Cu2AgAu3 (P4/mmm)
functional: r2SCAN
3d-projected local density of states at the Fermi level per eV per copper atom: 0.094
4d-projected local density of states at the Fermi level per eV per silver atom: 0.038
5d-projected local density of states at the Fermi level per eV per gold atom: 0.087